DFT results

Task: estimate the spin-polarised G₀W₀@HSE06 result for CrSnO4 (C2/m).
Answer: margin from the conduction edge up to the lowest empty d level by G0W0 from HSE06 0.00 eV

Task: estimate the spin-polarised G₀W₀@HSE06 result for FeMoF6 (R-3, rhombohedral) (start: HSE06).
Answer: margin from the conduction edge up to the lowest empty d level by G0W0 from HSE06 0.00 eV

Q: What does spin-polarised G₀W₀@HSE06 give for NiMnO2 (R-3m, rhombohedral) (start: HSE06)?
A: The margin from the conduction edge up to the lowest empty d level by G0W0 from HSE06 is 0.64 eV.